With HSE06-D3(BJ)//r²SCAN+rVV10, we obtain for the ligand transfer F* + SiCl3(CH3) → Cl* + SiFCl2(CH3), which hands Cl to a top Al atom (originally bonded to 3 O and 3 F) on fluorinated α-Al2O3(0001), with 15.3 F per nm² (1.37 nm² cell) (remark: not checked against measurements; a surface atom is also pulled from its site; the product has a lower form) a net reaction energy including product desorption, relative to the separated reactants of 2.28 eV and an energy of the desorbed gaseous product relative to its adsorbed state of 0.66 eV. Calculations on the reaction [C2F3O2]* + Hf(NMe2)4 → NMe2* + [C2F3O2]Hf(NMe2)3* (Hf(NMe2)4 = tetrakis(dimethylamido)hafnium) at a full inhibitor layer of CF3COOH (bound by CF3COOH → C2O2F3* + ½ H2; 6.3 per nm²), less one molecule per cell, on clean (0001) surface of ruthenium (1.57 nm² supercell) with r²SCAN+rVV10 (remark: not checked against measurements) yield a reaction energy from the separated reactants to the adsorbed products of -1.85 eV.